| Compound | Space group | Case | Method | Refractive index at 589 nm with excitons |
|---|---|---|---|---|
| InAlS3 | R3c | -4.5% uniaxial strain along [0001] | HSE06+BSE | 3.029 |
| Ba1 F4 Pb1 | P4/mmm, no. 123 | - | HSE06+BSE | 1.851 |